[r2SCAN] Sr2InSn3 [Cm]: average Sr Bader charge = 1.34 e, average In Bader charge = -0.39 e, average Sn Bader charge = -0.76 e
[HSE06] RbSmCdCl6 [P-31c] (remark: 4f levels left out): calculated band gap = 5.7 eV
[r2SCAN] Th4Pd10In21 [C2/m]: average volume per atom = 21 Å3/atom
[r²SCAN+rVV10] BiZnO2I [P21/m]: formation energy from the elements = -1.2 eV/atom
[r²SCAN+rVV10] CsV2S3 [Cmcm]: net magnetization = 0.0 μB per atom
[r2SCAN] Ti5Ni4Ir [P4/mmm]: minimum titanium–nickel bond distance d_min = 2.50 Å, minimum titanium–iridium bond distance d_min = 2.68 Å
[HSE06] C10H10O12Zn2 [P21/c]: calculated Eg^dir = 4.26 eV, calculated Eg^SOC = 4.26 eV
[r2SCAN] Mg5Pt [Pmma]: minimum magnesium–platinum bond distance d_min = 2.68 Å